DFT results

HSE06 gives a tantalum interstitial (Ta_i) in corundum (alumina) (charge 0, spin 1/2, about C1 symmetry, nucleus: O with 4 Al at 1.85 to 2.09 Å, 3.16 Å from the atom with the most spin) a principal ¹⁷O hyperfine value (smallest in size) of -21.1 MHz, a principal ¹⁷O hyperfine value (middle in size) of -21.4 MHz, a principal ¹⁷O hyperfine value (largest in size) of -28.2 MHz and a core-polarization part of the isotropic ¹⁷O hyperfine coupling of 1.19 MHz.